Calculated properties

formula	space group	theory	result
tetragonal ZrNbGa	I4/mmm, tetragonal	SevenNet-0 (machine-learned potential)	modulus of rigidity (Hill average) 16.27 GPa; Young's modulus (Voigt–Reuss–Hill average) 46.49 GPa; elastic stiffness c11 115.4 GPa; elastic stiffness c12 104.0 GPa; elastic stiffness c13 93.42 GPa; elastic stiffness c33 184.9 GPa
PbSnPo2	R-3m	PBEsol	modulus of rigidity (Hill average) 26.50 GPa; Young's modulus (Voigt–Reuss–Hill average) 66.03 GPa; elastic stiffness c11 77.09 GPa; elastic stiffness c12 18.84 GPa; elastic stiffness c13 33.72 GPa; elastic stiffness c33 63.02 GPa
MgCdZnS3	Imm2	PBEsol	modulus of rigidity (Hill average) 21.48 GPa; Young's modulus (Voigt–Reuss–Hill average) 58.11 GPa; Poisson's ratio (Voigt–Reuss–Hill average) 0.352; longitudinal wave velocity of the polycrystalline aggregate 5.020 km s⁻¹; transverse sound velocity v<sub>t</sub> of the polycrystalline aggregate 2.398 km s⁻¹; θ<sub>D</sub> from the mean sound velocity 286.1 K
Ti2MnFe	P4/mmm	SevenNet-0 (machine-learned potential)	modulus of rigidity (Hill average) 52.93 GPa; Young's modulus (Voigt–Reuss–Hill average) 143.1 GPa; elastic stiffness c11 291.3 GPa; elastic stiffness c12 94.15 GPa; elastic stiffness c13 96.27 GPa; elastic stiffness c33 295.3 GPa